{"formula": "Mg₂HgZnS₄", "sg": "Cm", "xc": "PBEsol", "calculated smallest direct gap [eV]": 1.329}
{"formula": "TlSb2", "sg": "P6/mmm", "case": "on the lattice of TlBi2", "xc": "r²SCAN", "remark": "doubtful", "mean carrier speed at the Fermi energy [10⁵ m/s]": 9.459}